DFT results

Compound & Symmetry & System & Functional & d_NN(Na) at the dislocation core, q = +1 [angstrom] & Löwdin charge on Na at the dislocation core in charge state +1 [e] & Lowest-energy site to core center distance (q = +1) [angstrom] & Percentage excess in Voronoi volume, in the pristine core, at its preferred site in charge state +1 [%] \\
\hline
CdTe (cadmium telluride) & F-43m & interstitial Na at the Cd core of the Frank partial of interstitial type, partial with b = 1/3⟨111⟩ bounding a (111) stacking fault, ξ ∥ ⟨110⟩, lowest-energy core of those found, 1 defect per 18.5 Å of line length & r2SCAN meta-GGA & 3.05 & 0.60 & 3.0 & 2.1 \\